Calculations on cubic SrTiO3(110) covered by tetragonal PdS(110) with r2SCAN+rVV10 yield a separation work of 0.558 J/m², a smallest cross-interface atomic separation of 1.66 Å and an interface dipole Δ of 1.72 eV.
With r2SCAN+rVV10, we obtain for trigonal HfSe2(0001) covered by hexagonal BaAgSb(0001) a separation work of 0.654 J/m², a smallest cross-interface atomic separation of 3.18 Å and an interface dipole Δ of -3.26 eV.
Calculations on α-Ta(100) covered by C15 LuIr2(100) with r2SCAN+rVV10 yield a separation work of 5.54 J/m², a smallest cross-interface atomic separation of 2.56 Å and a contact potential difference V_CPD of 0.997 eV.
With r2SCAN+rVV10, we obtain for Cmcm AgCuS(010) on P4/nmm BiOBr(001) a separation work of 0.324 J/m², a smallest cross-interface atomic separation of 3.50 Å and an interface dipole Δ of -0.264 eV.
With r2SCAN+rVV10, we obtain for hcp Lu(0001) covered by bcc Nb(111) a separation work of 3.20 J/m², a smallest cross-interface atomic separation of 2.73 Å and a contact potential difference V_CPD of 0.304 eV.
With r2SCAN+rVV10, we obtain for Fm-3m NaCl(100) on P4/nmm TmOI(001) a separation work of 0.251 J/m², a smallest cross-interface atomic separation of 3.40 Å and an interface dipole Δ of 0.153 eV.
With r2SCAN+rVV10, we obtain for I4/mmm NbPd3(101) on P3121 Te(10-10) (remark: this method failed a lab check: work of separation) a separation work of 2.90 J/m².
With r2SCAN+rVV10, we obtain for orthorhombic Ta3N5(001) covered by rhombohedral RbDyS2(0001) a separation work of 0.257 J/m², a smallest cross-interface atomic separation of 3.27 Å and an interface dipole Δ of -1.68 eV.
Calculations on cubic CsPbCl3(110) covered by rutile RuO2(100) with r2SCAN+rVV10 (remark: this method failed a lab check: work of separation) yield a separation work of 0.858 J/m².
Calculations on I4/m Zr5Te4(100) on F-43m CdSe(110) with r2SCAN+rVV10 (remark: this method failed a lab check: work of separation) yield a separation work of 0.281 J/m².
With r2SCAN+rVV10, we obtain for γ-Bi2MoO6(100) covered by cubic SrHg(110) (remark: this method failed a lab check: work of separation) a separation work of 1.73 J/m².
With r2SCAN+rVV10, we obtain for P31c Si3N4(10-10) on Fm-3m Rb2S(110) a separation work of 2.13 J/m², a smallest cross-interface atomic separation of 2.12 Å and an interface dipole Δ of 3.03 eV.
Calculations on cubic Si(100) covered by cubic CsPbCl3(100) with r2SCAN+rVV10 yield a separation work of 0.700 J/m², a smallest cross-interface atomic separation of 2.19 Å and an interface dipole Δ of -0.550 eV.
With r2SCAN+rVV10, we obtain for I4/mmm TiAl3(101) on I4/mcm TiSb2(110) a separation work of 2.53 J/m², a smallest cross-interface atomic separation of 2.61 Å and a contact potential difference V_CPD of -0.353 eV.
Calculations on rhombohedral InSe(0001) covered by hexagonal Cr2AlC(0001), coincidence cell 2 with r2SCAN+rVV10 (remark: this method failed a lab check: work of separation) yield a separation work of 1.72 J/m².
With r2SCAN+rVV10, we obtain for cubic ScPt(111) covered by hexagonal Mg(0001) a separation work of 2.47 J/m², a smallest cross-interface atomic separation of 2.59 Å and a contact potential difference V_CPD of -0.461 eV.
Calculations on tetragonal Ba2OTe(001) covered by orthorhombic Pb2OClF(010) with r2SCAN+rVV10 yield a separation work of 0.244 J/m², a smallest cross-interface atomic separation of 3.33 Å and an interface dipole Δ of 0.296 eV.
Calculations on hexagonal PdTe(10-10) covered by monoclinic HfTe3(001) with r2SCAN+rVV10 yield a separation work of 0.351 J/m², a smallest cross-interface atomic separation of 3.21 Å and a contact potential difference V_CPD of 0.0652 eV.
With r2SCAN+rVV10, we obtain for P-3m1 MgAl2C2(10-11) on C2/c GdNbO4(110) a separation work of 1.43 J/m², a smallest cross-interface atomic separation of 1.83 Å and an interface dipole Δ of 1.58 eV.
Calculations on hexagonal Ru(0001) covered by cubic ZrMo2(111) with r2SCAN+rVV10 yield a separation work of 5.57 J/m², a smallest cross-interface atomic separation of 2.63 Å and a contact potential difference V_CPD of -0.431 eV.
With r2SCAN+rVV10, we obtain for the Nb(110)–Ta-terminated Ta2N(10−11) interface an ideal work of separation (W_sep) of 4.55 J/m², a work of adhesion (lesser of the work of separation and twice the metal surface energy) of 4.55 J/m², a Young–Dupré contact angle of 33.1 ° and an equilibrium interface separation d_eq of 1.56 Å.
With r2SCAN+rVV10, we obtain for orthorhombic InI(010) covered by α-Al(111) (remark: this method failed a lab check: work of separation) a separation work of 0.511 J/m².
Calculations on rhombohedral Al2O3(01-12) covered by cubic Ca3BiN(100) with r2SCAN+rVV10 yield a separation work of 1.77 J/m², a smallest cross-interface atomic separation of 1.82 Å and an interface dipole Δ of -1.04 eV.
Calculations on cubic Si(111) covered by B2 YAg(111) with r2SCAN+rVV10 (remark: this method failed a lab check: work of separation) yield a separation work of 2.75 J/m².